First-principles data

PdSb2 in Pa-3 by PBEsol with spin–orbit coupling -> relative increase in electrical resistivity with temperature at 300 K 0.35 % per K, ρ(77 K) 7.1 μΩ-cm, resistivity of a 8 nm nanowire along the most favorable of the three axes at 300 K 78 μΩ-cm, current-weighted carrier mean free path ℓ (300 K) 11 nm, Drude scattering time τ at 300 K 17 fs, electronic thermal conductivity from the Wiedemann–Franz law at 300 K 20 W m⁻¹ K⁻¹
CaCuN in P4$_2$/mmc, tetragonal by r2SCAN -> largest phonon frequency in the Brillouin zone 804 cm^-1, frequency of the uppermost LO branch as q → 0 784 cm^-1, first moment of the normalized phonon density of states 273 cm^-1, Debye temperature from the first moment of the phonon density of states 523 K, largest gap in the phonon spectrum 324 cm^-1, energy of zero-point lattice vibrations 50.7 meV/atom
TiS$_2$ (titanium disulfide) in P6$_3$mc, hexagonal by r2SCAN+rVV10 and r2SCAN -> stiffness matrix element C$_{11}$ 154 GPa, stiffness matrix element C$_{12}$ 32.2 GPa, stiffness matrix element C$_{13}$ 9.9 GPa, stiffness matrix element C$_{33}$ 39.8 GPa, stiffness matrix element C$_{44}$ 7.5 GPa
hexagonal BaTiO3 in P63/mmc, electrons by r2SCAN with spin–orbit coupling -> S at carrier concentration 1e+18 cm⁻³ and T = 300 K -454 μV/K, S at carrier concentration 1e+19 cm⁻³ and T = 300 K -260 μV/K, S at carrier concentration 1e+20 cm⁻³ and T = 300 K -99 μV/K, S at carrier concentration 1e+21 cm⁻³ and T = 300 K -74 μV/K